Computed values

β-Si3N4(0001) with 6.0 OH and 6.0 NH per nm², recoil ejection of H from the surface, kick along the outward normal to the H atom, which has 1 H-N bond to the surface and lies 0.69 Å below the highest atom, 1.50 nm² cell at 0 K, one trajectory after a recoil of 5.403 eV / r²SCAN molecular dynamics / local magnetic moment in the atomic spheres of the H at 38.53 fs 0.38 μ_B
Si(111), with one H on each top Si atom, then modified (added H: 5.2 per nm²), recoil ejection of H from the surface, kick along the outward normal to the H atom, which has 1 H-Si bond to the surface and is outermost, 1.15 nm² cell at 0 K, one trajectory after a recoil of 4.29 eV / r²SCAN molecular dynamics / local magnetic moment in the atomic spheres of the H at 1.92 fs 0.00 μ_B / local magnetic moment in the atomic spheres of the H at 4.08 fs 0.00 μ_B / local magnetic moment in the atomic spheres of the H at 6.82 fs 0.00 μ_B / local magnetic moment in the atomic spheres of the H at 11.21 fs 0.31 μ_B / local magnetic moment in the atomic spheres of the H at 20.06 fs 0.36 μ_B